Calculated properties

Task: estimate the DFT-r2SCAN result for a pair made of H in an interstitial position and Si incorporated on the Al sublattice in sapphire (Al2O3) (in the q = 0 charge state).
Answer: QTAIM charge of a single Al atom 5.6 Å away from the defect centre 2.51 e